Computed values

Compound  Case  Method  Remark  Result
a-GaZnO (Ga:Zn = 5:1)  Ga atom (bonded to 4 O; 2.59 Å from the defect) at an O vacancy (charge 0; the missing O was bonded to 3 Ga; nearest metals Ga at 1.4 Å, Ga at 1.6 Å, Ga at 2.6 Å, Ga at 3.3 Å and Ga at 3.3 Å)  r2SCAN  not checked against measurements; a learned potential made the glass; includes a lasting rearrangement of the glass; with the core hole its sign may differ  initial-state Ga 1s binding-energy shift (relative to its element's mean in the defect-free film) 0.05 eV; initial-state Ga 1s binding-energy shift (relative to the same atom without the defect) -0.20 eV
single aluminum adatom at a close-packed step of Ta(110)  -  PBEsol  -  energy at the step's foot relative to the terrace -0.891 eV